Simulation summary

1. amorphous InGaZnO4, O atom (neighbours Ga at 1.84 Å (which has 4 O), In at 2.06 Å (4 O), In at 2.22 Å (6 O); 2.46 Å from the defect) at an O vacancy (charge +2; the missing O was bonded to 2 In and 1 Ga; nearest metals Ga at 2.1 Å, In at 2.5 Å, In at 2.5 Å, Ga at 2.6 Å and Ga at 3.3 Å), broadening = 1 eV, energy calibrated to expt. ZnO peak: r²SCAN with half a core hole (remark: not checked against measurements; a learned potential made the glass) peak cross-section of the O K-edge absorption (1st of 2 peaks) 1.07 Mb, peak cross-section of the O K-edge absorption (2nd of 2 peaks) 0.75 Mb